DFT results

Formula; Space group; System; Method; Result
Ge3Sn2S2Te3; R3m; -; DFT (PBEsol); energy of formation -0.21 eV per atom
Co-Pt-Cu-Al compound Co₂PtCu₄Al₃; P3m1; -; r2SCAN meta-GGA; volume 14.3 Å³ per atom
Cu5Ge; R32; +0.75% uniaxial strain along [11-20]; DFT (PBEsol); "density of states within about 0.2 eV of the Fermi level 0.281 states/eV per atom; energy relative to the unstrained cell 0.276 meV/atom; uniaxial stress, positive in tension 0.962 GPa"
RuAl2; Fm-3m; -; DFT (PBEsol); volume 16.4 Å³ per atom